First-principles data

According to HISS, the (V_O + H) complex near the SiO$_2$/Si$_{0.75}$Ge$_{0.25}$(001) interface with Si$_{0.75}$Ge$_{0.25}$ coherently strained to Si (0.3 Å from interface 1 on the Si$_{0.75}$Ge$_{0.25}$ side) (remark: one site in one model; not checked against measurements) has a binding energy E$_b$ referenced to an isolated H atom, positive for a bound state, with the defect charge unchanged at 0 of 1.79 eV, a binding energy relative to an isolated H atom (positive if bound) with the Fermi level at the valence band maximum of Si$_{0.75}$Ge$_{0.25}$ of 2.47 eV, an energy gain on capture of a neutral H atom from vacuum (Fermi level at the centre of the Si$_{0.75}$Ge$_{0.25}$ gap, positive if exothermic) of 1.88 eV and a H binding energy relative to the gas-phase atom (positive when bound, electron chemical potential at the Si$_{0.75}$Ge$_{0.25}$ CBM) of 1.94 eV.
At the DFT-r2SCAN level, substitutional C on an O site with added H near the amorphous Al$_2$O$_3$/amorphous InGaZnO$_4$ interface (within non-crystalline InGaZnO$_4$, 2.8 Å from interface no. 1) (remark: one site in one model; includes a wider rearrangement of the stack; an unsure charge correction; the passivant doesn't stay bonded at the defect; its depth differs with its charge; not checked against measurements) shows a binding energy with respect to atomic H (positive = exothermic binding) at E$_F$ = E$_V$ of amorphous InGaZnO$_4$ of 4.36 eV, an energy gain on capture of a free H atom (positive if bound), Fermi level at the centre of the a-InGaZnO$_4$ gap of 3.61 eV and a binding energy with respect to atomic H (positive = exothermic binding) at E$_F$ = E$_C$ of amorphous InGaZnO$_4$ of 2.85 eV.
According to HISS, a C vacancy with added H near the interface of nitrided SiO2 on the polar faces of 4H-SiC (d = 3.8 Å into 4H-SiC, interface 1, 4H-SiC (0001) (Si face)/nitrided SiO$_2$) (remark: one site in one model; the passivant doesn't stay bonded at the defect; the defect moves or rebonds away from this site; not checked against measurements) has a binding energy E$_b$ referenced to an isolated H atom, positive for a bound state, with the defect charge unchanged at -1 of 2.73 eV, a binding energy E$_b$ referenced to an isolated H atom, positive for a bound state, with the defect charge unchanged at -2 of 1.91 eV and an E$_b$ vs. free H atom (E$_F$ = E$_c$ of 4H-SiC, > 0 if bound) of 1.91 eV.
At the DFT-HSE06 level, N on Si's site with added H near the interface of nitrided SiO2 on Si(001) (4.2 Å into the Si from interface 1) (remark: one site in one model; not checked against measurements) shows a binding energy E$_b$ referenced to an isolated H atom, positive for a bound state, with the defect charge unchanged at 0 of 3.19 eV, a hydrogen binding energy referenced to the free atom for a Fermi level at the silicon valence band edge (positive when bound) of 3.13 eV, a binding energy relative to an isolated H atom with the Fermi level at Si midgap (positive = bound) of 3.19 eV and an energy required to remove H as a free atom with E$_F$ at the bottom of the Si conduction band of 2.99 eV.
According to DFT-r2SCAN, a Si vacancy with added H near the interface of amorphous SiO2 on amorphous InGaZnO4 (1.8 Å into the amorphous SiO2 from interface 1) (remark: one site in one model; includes a wider rearrangement of the stack; not checked against measurements) has a binding energy E$_b$ referenced to an isolated H atom, positive for a bound state, with the defect charge unchanged at +1 of 5.22 eV, a binding energy E$_b$ referenced to an isolated H atom, positive for a bound state, with the defect charge unchanged at 0 of 4.76 eV, a binding energy E$_b$ referenced to an isolated H atom, positive for a bound state, with the defect charge unchanged at -1 of 5.08 eV, a binding energy with respect to atomic H (positive = exothermic binding) at E$_F$ = E$_V$ of amorphous InGaZnO$_4$ of 5.21 eV and an energy gain on capture of a free H atom (positive if bound), Fermi level at the centre of the a-InGaZnO$_4$ gap of 5.19 eV.
According to r2SCAN+rVV10, an O dangling bond (backed by one Al and one H) with added H near the interface of amorphous Al2O3 on monolayer WSe2 (1.9 Å into the amorphous Al2O3 from interface 2) (remark: one site in one model; includes a wider rearrangement of the stack; a lower structure may be missing; not checked against measurements) has a ΔE$_b$ (positive if bound) vs. a free H atom, E$_F$ = E$_v$ of monolayer WSe$_2$ of 3.59 eV, a binding energy (positive if bound) relative to a free H atom, Fermi level at mid-gap of monolayer WSe$_2$ of 2.88 eV and a ΔE$_b$ (positive if bound) vs. a free H atom, E$_F$ = E$_c$ of monolayer WSe$_2$ of 2.18 eV.
At the DFT-r2SCAN level, a V_O–H complex near the m-HfO$_2$(001)/a-SiO$_2$ interface (within non-crystalline SiO$_2$, 2.0 Å from interface no. 1) (remark: one site in one model; includes a wider rearrangement of the stack; not checked against measurements) shows a binding energy E$_b$ referenced to an isolated H atom, positive for a bound state, with the defect charge unchanged at +1 of 4.18 eV and a binding energy (positive if bound) relative to a free H atom (Fermi level at mid-gap of monoclinic HfO2) of 3.05 eV.
At the HISS level, a V_As–H complex near the interface of Al$_2$O$_3$ with As-terminated In$_{0.5}$Ga$_{0.5}$As(001) (1.1 Å into the In$_{0.5}$Ga$_{0.5}$As from its upper (001) interface with Al$_2$O$_3$, arsenic-terminated (interface 1)) (remark: one site in one model; its depth differs with its charge; not checked against measurements) shows a binding energy E$_b$ referenced to an isolated H atom, positive for a bound state, with the defect charge unchanged at 0 of 2.59 eV.
According to DFT-HSE06, an O vacancy with added H near the interface of Si4O5N2 on Si(001) (4.7 Å into the amorphous Si4O5N2 from interface 1) (remark: one site in one model; not checked against measurements) has a binding energy E$_b$ referenced to an isolated H atom, positive for a bound state, with the defect charge unchanged at 0 of 3.06 eV, a binding energy relative to an isolated H atom with the Fermi level at Si midgap (positive = bound) of 3.06 eV and an energy required to remove H as a free atom with E$_F$ at the bottom of the Si conduction band of 3.06 eV.
At the DFT-r2SCAN level, an O vacancy with added H near the interface of amorphous HfO2 on amorphous Al2O3 (0.9 Å into the amorphous Al2O3 from interface 1) (remark: one site in one model; a lower structure may be missing; not checked against measurements) shows an energy gain on capture of a free H atom (positive if bound), Fermi level at the centre of the a-HfO$_2$ gap of 3.10 eV.
According to DFT-r2SCAN, N on Ge's site with added H near the interface of pseudomorphic Si0.5Ge0.5 on Si(001) (3.1 Å from interface 1 on the Si$_{0.5}$Ge$_{0.5}$ side) (remark: one site in one model; the passivant doesn't stay bonded at the defect; not checked against measurements) has a binding energy E$_b$ referenced to an isolated H atom, positive for a bound state, with the defect charge unchanged at 0 of 2.63 eV, a binding energy relative to an isolated H atom (positive if bound) with the Fermi level at the valence band maximum of Si$_{0.5}$Ge$_{0.5}$ of 2.63 eV and an energy gain on capture of a neutral H atom from vacuum (Fermi level at the centre of the Si$_{0.5}$Ge$_{0.5}$ gap, positive if exothermic) of 2.55 eV.
According to DFT-r2SCAN, an aluminum dangling bond with three N neighbours plus an added H atom, near the interface of Si$_3$N$_4$ grown on the polar faces of Al$_{0.25}$Ga$_{0.75}$N (within Al$_{0.25}$Ga$_{0.75}$N at 0.7 Å from interface 1, formed by Si$_3$N$_4$ and the metal-polar (0001) surface of Al$_{0.25}$Ga$_{0.75}$N) (remark: one site in one model; a lower structure may be missing; not checked against measurements) has an energy gain on capture of a neutral H atom from vacuum (Fermi level at the centre of the Al$_{0.25}$Ga$_{0.75}$N gap, positive if exothermic) of 2.58 eV and a H binding energy relative to the gas-phase atom (positive when bound, electron chemical potential at the Al$_{0.25}$Ga$_{0.75}$N CBM) of 3.65 eV.
According to DFT-HSE06, the oxygen vacancy with an added hydrogen atom near the interface of amorphous Al$_2$O$_3$ deposited on β-Ga$_2$O$_3$($\bar{2}$01) (within non-crystalline Al$_2$O$_3$, 3.1 Å from interface no. 1) (remark: one site in one model; not checked against measurements) has a binding energy E$_b$ referenced to an isolated H atom, positive for a bound state, with the defect charge unchanged at +1 of 3.89 eV.
At the HISS level, a V_As–H complex near the interface of Al$_2$O$_3$ with As-terminated GaAs(001) (0.7 Å into the GaAs from its upper (001) interface with Al$_2$O$_3$, arsenic-terminated (interface 1)) (remark: one site in one model; the defect moves or rebonds away from this site; includes a wider rearrangement of the stack; its depth differs with its charge; not checked against measurements) shows a binding energy E$_b$ referenced to an isolated H atom, positive for a bound state, with the defect charge unchanged at +1 of 2.19 eV, a binding energy E$_b$ referenced to an isolated H atom, positive for a bound state, with the defect charge unchanged at 0 of 3.36 eV and a binding energy relative to an isolated H atom (positive if bound) with the Fermi level at the valence band maximum of GaAs of 3.17 eV.
At the DFT-HSE06 level, Si on Ga's site with added H near the interface of pseudomorphic Al0.25Ga0.75N on GaN(0001) (4.2 Å into the Al0.25Ga0.75N from interface 1, the Ga face, (0001), of GaN against Al0.25Ga0.75N) (remark: one site in one model; the passivant doesn't stay bonded at the defect; not checked against measurements) shows a binding energy E$_b$ referenced to an isolated H atom, positive for a bound state, with the defect charge unchanged at +1 of -0.69 eV.
At the DFT-HSE06 level, an O vacancy with added H near the interface of amorphous La2O3 on amorphous SiO2 (6.0 Å into the amorphous SiO2 from interface 1) (remark: one site in one model; includes a wider rearrangement of the stack; not checked against measurements) shows a binding energy E$_b$ referenced to an isolated H atom, positive for a bound state, with the defect charge unchanged at +1 of 4.23 eV, a binding energy E$_b$ referenced to an isolated H atom, positive for a bound state, with the defect charge unchanged at -1 of 4.34 eV, an energy gain on capture of a free H atom (positive if bound), Fermi level at the centre of the a-La$_2$O$_3$ gap of 1.80 eV and a binding energy with respect to atomic H (positive = exothermic binding) at E$_F$ = E$_C$ of amorphous La$_2$O$_3$ of 2.78 eV.
According to DFT-r2SCAN, N on Si's site with added H near the interface of pseudomorphic Si0.75Ge0.25 on Si(001) (7.9 Å from interface 1 on the Si$_{0.75}$Ge$_{0.25}$ side) (remark: one site in one model; the passivant doesn't stay bonded at the defect; not checked against measurements) has a binding energy E$_b$ referenced to an isolated H atom, positive for a bound state, with the defect charge unchanged at 0 of 2.67 eV, a binding energy relative to an isolated H atom (positive if bound) with the Fermi level at the valence band maximum of Si$_{0.75}$Ge$_{0.25}$ of 2.67 eV, an energy gain on capture of a neutral H atom from vacuum (Fermi level at the centre of the Si$_{0.75}$Ge$_{0.25}$ gap, positive if exothermic) of 2.67 eV and a H binding energy relative to the gas-phase atom (positive when bound, electron chemical potential at the Si$_{0.75}$Ge$_{0.25}$ CBM) of 2.45 eV.